Simulation summary

DFT-r2SCAN predicts that Hf2Ta2C3 (R-3m) has a net magnetic moment of 0.0 μB per atom.
r2SCAN+rVV10 gives BaZnPb (P63/mmc) a net magnetic moment of 0.0 μB per atom.
DFT-r2SCAN gives MgZr3Pd12 (P4/mmm) a net magnetic moment of 0.0 μB per atom.
optB86b-vdW predicts that Pd3Te4 (R-3m) has a net magnetic moment of 0.0 μB per atom.
DFT-HSE06 gives BaGe2O5 (Cmce) a net magnetic moment of 0.0 μB per atom.
DFT-HSE06 gives Zn3WN4 (Pmn2_1) a net magnetic moment of 0.0 μB per atom.
DFT-PBEsol predicts that Li2ZrWO6 (R3) has a net magnetic moment of 0.0 μB per atom.
DFT-r2SCAN predicts that HfZr2Cu (Cmcm) has a net magnetic moment of 0.0 μB per atom.